- Al(CH<sub>3</sub>)<sub>2</sub>(ads) → Al(CH<sub>3</sub>)(ads) + CH<sub>3</sub>(ads) on RuAl(100) with Al termination: harmonic transition-state theory on optB88-vdW//rev-vdW-DF2 (remark: the same calculation in rev-vdW-DF2 missed its lab check on barriers) log10 of the forward rate constant in s⁻¹ (200 °C) 6.9, log10 of the forward rate constant in s⁻¹ (300 °C) 7.9, log10 of the forward rate constant in s⁻¹ (400 °C) 8.6, log10 of the backward rate constant in s⁻¹ (300 °C, per site at unit coverages) 10.2
- gas-phase dissociative electron attachment e⁻ + HfBr(NMe2)2 → HfBr(NMe2)⁻ + NMe2: r2SCAN-D4//ωB97X-D3(BJ) (remark: not checked against measurements) thermochemical threshold energy at 0 K 3.31 eV
- H interstitial near the Al<sub>2</sub>O<sub>3</sub>/4H-SiC(0001) interface, 2.5 Å into the 4H-SiC from interface 1, the Si face, (0001), of 4H-SiC against Al2O3, bonded to 1 C + 1 Si at charge +1, bonded to 3 Si at charge -1: TASK (remark: one site in one model; its depth differs with its charge; the same calculation in HSE06 missed its lab check) effective correlation energy U (charge 0) -1.79 eV
- a-SiO<sub>2</sub> slab with 4.1 surface OH per nm², reaction O-H* + HfCpCl3 → O-HfCl3* + CpH (HfCpCl3 = trichloro(cyclopentadienyl)hafnium) at a full inhibitor layer of (dimethylamino)trimethylsilane (bound by SiMe3(NMe2) + H* → SiC3H9* + C2H7N; 2.8 per nm²), 1.45 nm² cell: ωB97M-V//r2SCAN+rVV10 (remark: not checked against measurements; one patch of a glass that a learned potential made; the slab has a lower form) reaction energy (from the separated reactants to the adsorbed products) 1.43 eV, reaction energy (from the separated reactants to the separated products) 0.32 eV
- the gas-phase reaction SnCl3(NMe2) → SnCl2(NMe2) + Cl: PBE0-D3(BJ) Sn-Cl distance to the leaving ligand in the reactant 2.319 Å, total Wiberg-Mayer bond order to the leaving ligand 0.80, relaxed force constant of the bond that breaks 220 N/m, Bader charge on the leaving ligand in the reactant -0.56 e, electronic dissociation energy to unrelaxed fragments 350 kJ/mol
- gaseous Te(CF3)Cl⁺, doublet, cation of: chloro(trifluoromethyl)tellurium: ωB97X-D3(BJ) Hirshfeld charge on the Te atom 0.75 e, Hirshfeld charge on the trifluoromethyl ligand 0.14 e, Hirshfeld charge on the Cl atom 0.11 e, Hirshfeld spin population on the Te atom 0.82, Hirshfeld spin population on the trifluoromethyl ligand 0.02, Hirshfeld spin population on the Cl atom 0.16
- gas-phase dissociation TaO(OMe)2 → Ta(OMe)2 + O: r2SCAN-D4//ωB97X-D3(BJ) (remark: not checked against measurements; a ground state's spin is unsure) bond dissociation energy at 0 K 7.94 eV
- clean Si(100)-p(2×2) with buckled dimers: HSE06 ΔSCF on r2SCAN+rVV10 geometries core-level Si 2p3/2 binding energy (interior line, about 4 Å deep, from the vacuum level, calibrated to one measured line) 104.29 eV
- a 6-atom Ta cluster on Al(111), lowest heaped or upright form: r2SCAN+rVV10 shortest Ta-Ta distance within the cluster 2.55 Å, shortest distance to a surface Al atom 2.58 Å, net Hirshfeld spin moment on the cluster 0.0 μB, adhesion energy against the free cluster frozen in this shape (positive if bound) 13.74 eV
- AuCu3-type lanthanum tristannide, r2SCAN structure: r2SCAN + SOC + Boltzmann transport with a constant mean free path (remark: not checked against measurements) transverse orbital magnetoresistance Δρ/ρ (averaged over three axes, with field times mean free path at 100 T nm) 2.0 %, transverse orbital magnetoresistance Δρ/ρ (averaged over three axes, with field times mean free path at 1000 T nm) 47 %, longitudinal orbital magnetoresistance Δρ/ρ (averaged over three axes, with field times mean free path at 100 T nm) 1.4 %, longitudinal orbital magnetoresistance Δρ/ρ (averaged over three axes, with field times mean free path at 1000 T nm) 23 %
- amorphous InGaZnO<sub>4</sub> cooled from the melt at 270 K/ps, In atom (bonded to 6 O; 2.68 Å from the defect) at an O vacancy holding one H (charge +1; as H on metal; the missing O was bonded to 2 In and 2 Zn; nearest metals Zn at 1.8 Å, Zn at 1.8 Å, In at 2.6 Å, In at 2.7 Å and Ga at 2.8 Å): HSE06 on r2SCAN geometries (remark: such values missed their lab check, which had only other elements; a learned potential made the glass) quadrupole coupling C_Q of ¹¹⁵In 346 MHz
- a-HfO<sub>2</sub> slab with 6.7 surface OH per nm², reaction O-H* + Hf(NMe2)4 → O-Hf(NMe2)3* + HNMe2 (Hf(NMe2)4 = tetrakis(dimethylamido)hafnium) at a full inhibitor layer of ethanol (bound by EtOH + OH* → C2H5O* + H2O; 5.9 per nm²), less one molecule per cell,, 1.19 nm² cell: rev-vdW-DF2//r2SCAN+rVV10 (remark: not checked against measurements; one patch of a glass that a learned potential made; the separated products may be too high) reaction energy (from the separated reactants to the separated products) 0.17 eV
- P-doped 2H-MoTe<sub>2</sub> (P63/mmc, 6.25% of Te sites substituted, 1.6×10²¹ cm⁻³), bulk layered crystal, periodic array of neutral dopants, at the undoped r2SCAN+rVV10 lattice, no spin-orbit coupling: TASK on r2SCAN+rVV10 geometries (remark: not checked against measurements; its carriers are neither clearly free nor bound) shift on doping of the lowest level into which the conduction band edge splits -0.041 eV, spectral weight of the lowest level into which the conduction band edge splits 18 %, shift on doping of the second-lowest level into which the conduction band edge splits 0.076 eV, spectral weight of the second-lowest level into which the conduction band edge splits 8 %, shift on doping of the third-lowest level into which the conduction band edge splits 0.124 eV, spectral weight of the third-lowest level into which the conduction band edge splits 63 %
- gaseous Ti(OMe), name: methoxotitanium: binary-encounter-Bethe (BEB) theory on Hartree-Fock orbitals with an ωB97M-V threshold (remark: not checked against measurements; Hartree-Fock's electronic state may differ from DFT's; a ground state's spin is unsure) total electron-impact ionization cross section at 8 eV 0.731 Å², total electron-impact ionization cross section at 10 eV 1.43 Å², total electron-impact ionization cross section at 12 eV 2.14 Å², total electron-impact ionization cross section at 15 eV 3.23 Å², total electron-impact ionization cross section at 20 eV 4.93 Å², total electron-impact ionization cross section at 30 eV 7.09 Å²
- gas-phase dissociation ScCl2(OiPr) → ScCl2 + OiPr: ωB97M-V//ωB97X-D3(BJ) (remark: not checked against measurements) bond dissociation energy at 0 K 5.07 eV
- gas-phase dissociative ionization e⁻ + Rh(allyl)(CO)3 → Rh(CO)3 + allyl⁺ + 2 e⁻: PBE0-D3(BJ)//ωB97X-D3(BJ) (remark: not checked against measurements) thermochemical threshold energy at 0 K 10.39 eV
- Al7 B1 N8 (Cm, monoclinic), titanium replacing aluminum (Ti<sub>Al</sub>), an ordered alloy, on the 4b site with 4 N neighbours at a mean 1.90 Å: DD-RSH-CAM (remark: a further charge may be stable; this method missed its lab check) highest stable charge 1 e
- H2S adsorbed on GaN(10-10), with one OH on each top Ga and one H on each top N, coverage 1.01 per nm², intact: HSE06-D3//r2SCAN+rVV10 (remark: not checked against measurements) adsorption energy (negative if bound) -0.46 eV
- N_O defect in a-In-Ga-O (In/Ga = 1/2), at an O site originally bonded to Ga at 1.82 Å, In at 2.10 Å, In at 2.21 Å, Fermi level at the conduction band minimum, against ½N2 and ½O2: r2SCAN (remark: a learned potential made the glass; not checked against measurements, and a related check on crystals missed; one site in one model) formation energy (charge +1) 6.00 eV, formation energy (charge -1) 3.94 eV
- Zr substituting for Al at the Σ9 (221)[1-10] symmetric tilt grain boundary in CsCl-type NiAl, one Zr atom per 0.25 nm² of boundary, pulled along its normal at 0 K with the lateral lattice held, 56-site bicrystal 4.0 Å across at its narrowest with boundaries 14 Å apart: r2SCAN (remark: a lower structure of the boundary may exist; a rearranged structure's, as it gave way in part first, so it may depend much on the loading steps) mean lateral stress (at the highest normal stress, tension positive) 13.0 GPa, shear stress on the boundary plane (at the highest normal stress) 0.0 GPa
- gaseous Si(NEtMe)4: PBE0-D3(BJ) Si-N distance (centre to ligand) 1.722 Å, intrinsic atomic orbital charge on the central Si 1.47 e, Bader charge on the central Si 3.15 e
- polar o-phase (Pca21) ZrO<sub>2</sub> (011) film with 8 layers of metal ions and vacuum on both sides, polar axis c, with 2 × (OH⁻ added on the positive face and H⁺ added on the negative face) per 38 Å² cell: r2SCAN+rVV10 (remark: not checked against measurements; includes the effect of the field from its faces' net charge; rough, as the bare film leaves this phase) energy change from the bare film (per pair of charges put on the faces, taking up H2O, negative if favorable) -1.077 eV
- vanadium disilicide (P6<sub>2</sub>22, hexagonal), chlorine replacing silicon (Cl<sub>Si</sub>): RPBE + defect scattering theory (remark: not checked against measurements; only the initial slope, as a whole at.% may add far less) residual resistivity in the dilute limit (averaged over directions) 40.4 μΩ cm per at.%
- Br in place of one N atom in the top plane of the TiN(100) surface, Br relaxes off the site: RPBE on rescaled rev-vdW-DF2 geometries (remark: the same calculation in rev-vdW-DF2 missed its lab check on pure metals) substitution energy (Br taken from gaseous HBr minus ½ H2, N returned to gaseous NH3 minus 3/2 H2) -0.54 eV, segregation energy (from the like site 4.3 Å deep, negative if this site is favored) -6.88 eV
- gas-phase reaction Mo(Me-amd)3 + NH3 → Mo(NH2)(Me-amd)2 + HMe-amd, Me-amd: N,N'-dimethylacetamidinato: transition-state theory on PBE0-D3(BJ) (remark: not checked against measurements; the saddle lies below the separated products; a ground state's spin is unsure; the reactants first form a complex; the barrier from the reactants' complex may be much higher) log10 of the rate per molecule in s⁻¹ under 100 Pa of the co-reactant (200 °C) -1.7, log10 of the rate per molecule in s⁻¹ under 100 Pa of the co-reactant (300 °C) 0.3, log10 of the rate per molecule in s⁻¹ under 100 Pa of the co-reactant (400 °C) 1.6
- gaseous VCl3(OEt), name: trichloro(ethoxo)vanadium: ωB97M-V//ωB97X-D3(BJ) (remark: not checked against measurements) vertical ionization energy 9.17 eV, adiabatic ionization energy 8.72 eV, vertical electron affinity 2.81 eV, adiabatic electron affinity 3.47 eV
- vacant O site near the boundary between non-crystalline Al<sub>2</sub>O<sub>3</sub> and non-crystalline InGaZn<sub>4</sub>O<sub>7</sub>, 0.4 Å into the amorphous Al2O3 from interface 2: TASK (remark: one site in one model; a metastable level in HSE06; the same calculation in HSE06 missed its lab check) transition level above valence band of amorphous InGaZn4O7 (+1/0) 1.38 eV
- a-Si<sub>3</sub>N<sub>4</sub> with 4.3 NH<sub>2</sub>/nm² and 4.3 NH/nm², bis(cyclopentadienyl)dimethylhafnium adsorbed on a full inhibitor layer of acetic acid (bound by AcOH + NH2* → C2H3O2* + NH3; 4.3 per nm²), 1.16 nm² cell: r2SCAN+rVV10 (remark: not checked against measurements; one patch of a glass that a learned potential made; the slab has a lower form) molecular adsorption energy (negative if bound) -0.86 eV
- 3C-silicon carbide, silver hopping between interstitial positions, path: the lowest for long-range travel, charge +1: HSE06 (remark: not checked against measurements) migration barrier 1.11 eV
- the aqueous conversion of [TiCl(OH)4]⁻ (trigonal bipyramidal, singlet) to [TiOCl(OH)2(H2O)2]⁻ (octahedral, singlet), balanced by liquid water: PBE0-D3(BJ)/SMD//B3LYP-D4 with no outer waters (remark: not checked against measurements) standard Gibbs energy change at 25 °C 27.2 kJ/mol
- a-In–Ga–Zn–O with cation ratio In:Ga:Zn = 1:2:1, O atom (neighbours Ga at 1.85 Å (which has 3 O), Ga at 1.85 Å (4 O), Zn at 2.00 Å (4 O); 2.86 Å from the defect) at an O vacancy (charge +1; the missing O was bonded to 1 In, 2 Ga and 1 Zn; nearest metals Ga at 1.8 Å, Zn at 2.3 Å, Ga at 2.4 Å, In at 2.5 Å and Ga at 3.6 Å): HSE06 on r2SCAN geometries (remark: a learned potential made the glass; this form is never the stable one in HSE06) net s spin on the atom (in its PAW sphere) 0.006 electrons, net p spin on the atom (in its PAW sphere) 0.062 electrons
- LuCu2 (Imma), r2SCAN structure, axes a < b < c: r2SCAN + SOC + Boltzmann transport with a constant relaxation time (remark: the same calculation in r2SCAN missed its lab check on Hall coefficients for a constant mean free path) ordinary weak-field Hall coefficient at 295 K (negative if electron-like) (field along a) -0.318 ×10⁻¹⁰ m³/C, ordinary weak-field Hall coefficient at 295 K (negative if electron-like) (field along b) 0.051 ×10⁻¹⁰ m³/C, ordinary weak-field Hall coefficient at 295 K (negative if electron-like) (field along c) 1.52 ×10⁻¹⁰ m³/C, ordinary weak-field Hall coefficient at 295 K (negative if electron-like) (averaged over directions) 0.417 ×10⁻¹⁰ m³/C